With RPBE on rescaled rev-vdW-DF2 geometries, we obtain for O diffusing inward at the Si-terminated hexagonal MoSi₂(101̄1) surface (1.4 O atoms/nm², from its most stable site on the surface to that up to 2.15 Å deep) (remark: not checked against measurements; the saddle leads to a state with a displaced host atom) an effective barrier for the overall process, ZPE not included of 2.71 eV.
With r2SCAN+rVV10 on rescaled rev-vdW-DF2 geometries, we obtain for N diffusing inward at the Si-terminated C49-TiSi₂(021) surface (axes a < c < b, the most weakly bound atom of an adsorbed layer of 4.9 N atoms/nm² (4 per cell), with the others left on the surface, from its most stable site up to 2.37 Å deep to that 2.37 to 4.73 Å deep) (remark: not checked against measurements; the real surface would probably be partly covered by its own adatoms) an effective barrier for the overall process, ZPE not included of 2.85 eV.